H-covered 4H-SiC(0001) with one adatom bound to each topmost Si, etch step (*C)3SiH + HCl(g) → (*C)3SiCl + H2(g) (HCl replacing H), in-plane cell area of 0.98 nm² by r2SCAN+rVV10 (remark: on the hexagonally stacked one of this polytype's two terraces) => highest occupied level of the slab (before the step, relative to vacuum) -6.13 eV, lowest unoccupied level of the slab (before the step, relative to vacuum) -3.29 eV, change in the cell's outward dipole (at the transition state, from the surface before the step) -0.26 e Å
bare Si(100), with buckled dimers (p(2×2)), 1.18 nm² cell by HSE06-D3(BJ)//r2SCAN+rVV10 => highest occupied level of the slab (relative to vacuum) -5.51 eV, lowest unoccupied level of the slab (relative to vacuum) -4.70 eV
uncovered AlN (10-10) crystal face, etch step *AlCl + HCl(g) → *AlCl-Cl + H (on 1 N) (HCl splitting its H-Cl bond; once the site has reacted with 1 HCl), in-plane cell area of 0.93 nm² by r2SCAN+rVV10 => highest occupied level of the slab (before the step, relative to vacuum) -6.24 eV, lowest unoccupied level of the slab (before the step, relative to vacuum) -3.24 eV
hydroxylated monoclinic ZrO2(-111) with 4.5 bridging OH nm⁻², inhibitor layer of 3-hexyne (bound by hexyne + H* → C6H11*), in-plane cell area 1.33 nm², areal density of 0.8 molecules/nm² by r2SCAN+rVV10 (remark: sensitive to the site; this layer may not form) => highest occupied level of the slab (relative to vacuum) -5.37 eV, lowest unoccupied level of the slab (relative to vacuum) -1.96 eV
Ge(100)-p(2×2) + 1.6 H/nm², adsorbed on the bare buckled-dimer surface, cell area 1.28 nm² by HSE06//r2SCAN+rVV10 (remark: r2SCAN+rVV10 missed its lab check on level shifts) => highest occupied level of the slab (relative to vacuum) -5.08 eV, lowest unoccupied level of the slab (relative to vacuum) -4.26 eV
bare β-Si3N4(0001), etch step NF3(g) → 3 F (each on 1 Si) + N (on 1 N), with the surface's Si-N parted (NF3 breaking its N-F bond), 1.50 nm² cell by r2SCAN+rVV10 (remark: the surface is metastable, as it has a lower form) => highest occupied level of the slab (before the step, relative to vacuum) -6.21 eV, lowest unoccupied level of the slab (before the step, relative to vacuum) -3.34 eV, change in the cell's outward dipole (with the products adsorbed, from the surface before the step) -0.25 e Å
a-SiO2 (4.1 OH/nm²), etch step (*O)3SiF + HF(g) + iPrOH(g) → (*O)2SiF2 + *OH + CH3(CH(CH3)(OH))(g) (HF breaking the Si-O back bond, with iPrOH as the proton's relay), Si site with initial bond lengths Si-F 1.58 Å and Si-O 1.60, 1.61, 1.63 Å, breaking the 1.61 Å bond, 1.45 nm² cell by r2SCAN+rVV10 (remark: one patch of a glass that a learned potential made; one site of one small amorphous model; the reference surface relaxed to a lower form; the surface is metastable, as it has a lower form) => highest occupied level of the slab (before the step, relative to vacuum) -8.31 eV, lowest unoccupied level of the slab (before the step, relative to vacuum) -2.09 eV, highest occupied level of the slab (after the step, with any gaseous product gone, relative to vacuum) -8.11 eV, lowest unoccupied level of the slab (after the step, with any gaseous product gone, relative to vacuum) -1.93 eV
aminated m-HfO2(001) (initially 3.8 μ-NH2 nm⁻² and 3.8 μ-OH nm⁻²) at an adsorbed HCl coverage of 3.8 nm⁻², cell area 1.05 nm² by r2SCAN+rVV10 (remark: a rebuilt layer, which a real surface needn't reach; the starting surface has a lower form) => highest occupied level of the slab (relative to vacuum) -5.86 eV, lowest unoccupied level of the slab (relative to vacuum) -1.75 eV
bare α-Al2O3(0001), reaction InMe3 → InMe2* + Me* (dissociative adsorption), 1.37 nm² cell by r2SCAN+rVV10 => highest occupied level of the slab (before the step, relative to vacuum) -6.70 eV, lowest unoccupied level of the slab (before the step, relative to vacuum) -1.34 eV
Si0.5Ge0.5(100) with each Si–Ge dimer capped by OH at Si and H at Ge, alternating sides along the row, etch step (*Ge)(*GeH)(*Si)Si(OH) + HF(g) + H2O(g) → (*Ge)(*GeH)SiF(OH) + *SiH + H2O(g) (HF breaking the Si-Si back bond, with H2O as the proton's relay), silicon atom with starting bonds of 1.66 Å to oxygen, 2.36 Å to silicon and 2.40 and 2.47 Å to germanium, losing the 2.36 Å bond, 1.22 nm² simulation cell by r2SCAN+rVV10 (remark: its k-points omit Γ, so the gap may be too wide; one random arrangement of the alloy; other bonds change too) => highest occupied level of the slab (after the step, with any gaseous product gone, relative to vacuum) -4.84 eV, lowest unoccupied level of the slab (after the step, with any gaseous product gone, relative to vacuum) -3.17 eV
α-AlF3(01-12) at its sixfold site, 1.92 nm² cell by HSE06-D3(BJ)//r2SCAN+rVV10 => highest occupied level of the slab (relative to vacuum) -11.37 eV, lowest unoccupied level of the slab (relative to vacuum) -3.17 eV
initially bare (100) surface of NiO after replacing 2.9 O per nm² with 2 Cl each, cell area 1.38 nm² by r2SCAN+rVV10 (remark: a rebuilt layer, which a real surface needn't reach) => highest occupied level of the slab (relative to vacuum) -6.26 eV, lowest unoccupied level of the slab (relative to vacuum) -5.46 eV
clean (110) surface of GaP, reaction Ga(CH3)3(g) → Ga(CH3)2* + CH3* (dissociative adsorption; Ga(CH3)2 goes to the P atom and CH3 to the Ga atom) at two bonded surface atoms (bare Ga and bare P), simulation cell of area 1.25 nm² by r2SCAN+rVV10 (remark: its k-points omit Γ, so the gap may be too wide) => highest occupied level of the slab (before the step, relative to vacuum) -5.79 eV, lowest unoccupied level of the slab (before the step, relative to vacuum) -3.92 eV
initially bare bixbyite In2O3(111), after adsorbing 0.6 HF per nm², 1.78 nm² cell by r2SCAN+rVV10 => highest occupied level of the slab (relative to vacuum) -6.38 eV, lowest unoccupied level of the slab (relative to vacuum) -4.97 eV
single layer of MoS2 in which 11.5 S per nm² have been exchanged for O, cell area 1.40 nm² by r2SCAN+rVV10 => highest occupied level of the slab (relative to vacuum) -6.41 eV, lowest unoccupied level of the slab (relative to vacuum) -6.18 eV